Compound, Case, Method, Remark, Bader atomic charge q(Al) in the electronic ground state [e], Bader charge of Al with the core hole (hole charge included) [e]
non-crystalline Al2O3 carrying 7.2 fluorine atoms per nm² of surface, "surface Al atom (bonded to F and 4 O, and to S of the adsorbate; 1.8 Å below the adsorbate-free surface's top heavy atom) beside intact adsorbed H2S, adsorption density 0.90 nm⁻²", r²SCAN on r²SCAN+rVV10 geometries, "one small patch, and a learned potential made the glass; the surface is metastable, as it has a lower form; a bond of the surface opens", 2.50, 2.86